First-principles data

* LaIr2Al2 [I4/mmm, no. 139]: DFT-PBEsol computed band gap 0.0 eV